DFT results

- ferroelectric orthorhombic HfO2, Ta_{Hf} center, charge -1, spin 1, about C1 symmetry, nucleus: O with 2 Hf at 2.01 to 2.07 Å and 1 Ta at 2.18 Å, 2.18 Å from the atom with the most spin: DD-PBE0 on HSE06 geometries (remark: the electron may be partly the host's own) isotropic ¹⁷O hyperfine constant A_iso 0.68 MHz, ¹⁷O dipolar hyperfine coupling T (A∥ = a_iso + 2T) 1.40 MHz, oxygen-17 quadrupole coupling constant (QCC) 1.90 MHz, local spin population from Voronoi analysis 0.070 electrons
- alpha-Al2O3 (space group R-3c), Ga on Al's site next to interstitial O, charge +1, spin 1/2, about C1 symmetry, nucleus: O with 3 Al at 1.87 to 1.99 Å and 1 Ga at 1.90 Å, 2.36 Å from the atom with the most spin: hybrid DFT (HSE06) isotropic ¹⁷O hyperfine constant A_iso -7.61 MHz, ¹⁷O dipolar hyperfine coupling T (A∥ = a_iso + 2T) -5.90 MHz, oxygen-17 quadrupole coupling constant (QCC) -2.73 MHz, nuclear quadrupole coupling asymmetry η 0.89, local spin population from Voronoi analysis 0.030 electrons, l = 0 projected spin population in the atom's PAW sphere 0.001 electrons